{"formula": "a single Cu adatom at an A step (with a square microfacet) of Pd(111)", "xc": "GGA-PBEsol", "shortest distance to an Pd atom at the bottom of the step [angstrom]": 2.47, "q_Bader at the step foot [e]": 0.23, "absolute value of the Hirshfeld magnetic moment at the step's foot [μB]": 0.00}